formula, symmetry, system, functional, E_form of the lowest-energy stoichiometric antisite pair [eV]
Ga2P4Sr3, C2/c, -, r2SCAN, 3.36
AuO8Ta3, P2_1/c, -, r2SCAN, 1.58
Ag2S4SiSr, I222, -, r2SCAN, 0.90
KMgP, P4/nmm, -, r2SCAN, 3.85
Ga8NiZr2, P4/mmm, -, r2SCAN, 1.76
CaAg2Bi2, Cmcm, -, r2SCAN, 0.39
FeNi2, Immm, -, r2SCAN, 0.20
AgSeY2, Cmcm, -, r2SCAN, 3.03
Cd2InLiS4, Cm, -, r2SCAN+rVV10, 0.00
SrAg6Ge2, P4/mmm, -, r2SCAN, 0.68
Ag2GeMnTe4, I-42m, -, r2SCAN, 0.05
Ga4Mg7, P-6m2, -, r2SCAN, 0.73
AsNaZn, P4/nmm, -, r2SCAN, 1.97
epsilon-FeSi, P2_13, -, r2SCAN, 2.26
Sb8Te9, R-3m, -, r2SCAN, 0.42
Co3Fe3Ga2, Pmmm, -, r2SCAN, -0.15
Sc2SiTe, I4_1/amd, elements: metals, r2SCAN, -0.17
Pr2BeSb4, P-4m2, elements: metals, r2SCAN, 2.57
Ca2MgPt3, R-3m, -, r2SCAN, 1.02
Na3GeSe3, P21/c, -, r2SCAN+rVV10, 2.40
HfCoGa, P-62m, -, r2SCAN, 0.94
Hf3Co8Cu, R3m, -, r2SCAN, -0.77
AsHfNi, Pnma, -, r2SCAN, 2.06
FeCo5Ga4, P4/mmm, -, r2SCAN, 0.39